Computed values

With GGA-PBEsol, we obtain for orthorhombic AuPt3La2Si4 in #38 an average DOS within approximately ±0.4 eV of the Fermi level of 0.398 states/eV per atom. With GGA-PBE, we obtain for Au-site Pt in cubic AuIrMo6 in #200 (1-in-4 replacement) (remark: doubtful: the average over energy may be far from the value at the Fermi level itself, and can even change the other way) an average DOS within approximately ±0.4 eV of the Fermi level of 1.062 states/eV per atom. With GGA-PBEsol, we obtain for Sn3SiGe2C2 in P3m1 an average DOS within approximately ±0.4 eV of the Fermi level of 0.211 states/eV per atom. Calculations on a neutral N monovacancy (next to 3 Hf and 3 Ti) in trigonal TiZrHfN3 in #156 (24-atom supercell) with GGA-PBE yield an average DOS within approximately ±0.4 eV of the Fermi level of 0.381 states/eV per atom.